| crystal | space group | system | method | remark | result |
|---|---|---|---|---|---|
| Al4 Ir4 Mn2 Ni1 Pt1 Zr4 | I4̄2m | - | r²SCAN | - | formation energy -0.8 eV per atom |
| Nb4 Ta2 Ti1 | C2/m | - | r²SCAN | - | ρ 10.37 g/cm^3; average distance from each atom to its closest neighbor 2.787 Å; lattice parameter a 10.19 Å; cell length b 3.312 Å; c 7.521 Å; β (conventional cell) 99.50 ° |
| Ca6W2N6O | R-3 | at 6 GPa | AM05 | - | orientationally averaged effective hole mass (harmonic average) 0.808 m0 |
| A15 Nb₃Sb | - | - | LDA | doubtful: the average over energy may be far from the value at the Fermi level itself, and can even change the other way | density of electronic states g(E) within roughly 0.2 eV on either side of the Fermi level 0.609 states/eV per atom |
| Cu2 Hg1 O4 Si1 | Pmn2₁ | - | BEEF-vdW | - | formation energy -1.2 eV per atom |
| Ag1 Cu2 O10 S2 | C2/m | uniaxially strained by -3% along [010] | GGA-PBEsol | - | computed bandgap 0.0 eV |
| Au1 Ba1 | Pm3̄m | - | BEEF-vdW | without LO-TO splitting | maximum zone-center phonon frequency (no LO-TO splitting) 71 cm^-1 |
| ZnAl2GeN4 | I-42m | - | PET-MAD-S 1.6 (machine-learned potential) | - | cell volume per atom 11 Å^3/atom |
| Au8 In2 Pb1 Sb4 Sn1 | Cmmm | - | r2SCAN+SOC | - | cell volume per atom 23 Å^3/atom |
| Al2 Hf2 Ir2 Mn1 Ni1 | P4̄m2 | - | GGA-PBEsol | - | incompressibility 208 GPa |
| In4 La3 Y1 | P4/mmm | uniaxially strained by +1.5% along [100] | OFR2 | - | density of electronic states g(E) within roughly 0.2 eV on either side of the Fermi level 0.546 states/eV per atom |
| Bi1 Th1 | P6₃/mmc | - | PET-MAD-S 1.6 (machine-learned potential) | - | formation energy -0.7 eV per atom |
| C₇H₈N₄Te | P2₁ | - | DD-RSH-CAM | - | computed min. direct gap 3.509 eV |
| Cd1 Hg1 S4 Zn2 | I4̄2m | - | DSH | - | computed min. direct gap 2.313 eV |
| Pb1 Sn1 V6 | Pm3̄ | - | SevenNet-0 (machine-learned potential) | without LO-TO splitting | maximum zone-center phonon frequency (no LO-TO splitting) 215 cm^-1 |
| iridium monoboride | Cmcm | ε_biax = -1.5% in the (010) plane | HSE | - | density of electronic states g(E) within roughly 0.2 eV on either side of the Fermi level 0.078 states/eV per atom; E(ε) − E(0) 10.38 meV per atom; average in-plane stress (σ_xx + σ_yy)/2 (tensile > 0) -9.919 GPa |
| CaGa2Se2Te2 | Cccm | - | B3LYP | - | computed min. direct gap 2.244 eV |
| Cd1 Hg5 S1 Se5 | P3m1 | - | SOGGA11 | - | formation energy -0.3 eV per atom |
| Co1 Ni7 | R3̄m | - | MEAM (force field) | doubtful: the cell is unstable against strain in DFT | single-crystal elastic constant C11 317.8 GPa; single-crystal elastic constant C12 153.9 GPa; single-crystal elastic constant C13 83.58 GPa; single-crystal elastic constant C33 394.5 GPa; single-crystal elastic constant C44 10.58 GPa |
| In3AlP4 | R-3m | at 6 GPa | r²SCAN | - | lattice parameter a 3.733 Å; c 36.67 Å; ρ 5.575 g/cm^3; average distance from each atom to its closest neighbor 2.617 Å; average distance from the Al site to its 6 nearest neighbors 2.523 Å |
| Al4 Co3 | I4/mmm | +1.5% biaxial strain parallel to (001), zero out-of-plane strain | r²SCAN | - | computed bandgap 0.0 eV |
| Ca1 Cu1 Se4 Zn2 | I4̄2m | uniaxially strained by +1.2% along [110] | r²SCAN | - | average lateral strain -0.510 % |
| Ga2Al2Te5Se | P1 | - | HSE | - | computed min. direct gap 1.859 eV; orientationally averaged effective hole mass (harmonic average) 0.395 m0 |
| As1 Sb2 Te1 | C2/m | - | HSE | - | cell volume per atom 27 Å^3/atom |